Calculated properties

rev-vdW-DF2 predicts that HCOO adsorbed on Ir(111) has a minimum adsorbate–surface O–Ir distance of 2.10 Å, an intramolecular O–C bond length of the adsorbed species of 1.27 Å and an intramolecular C–H bond length of the adsorbed species of 1.10 Å.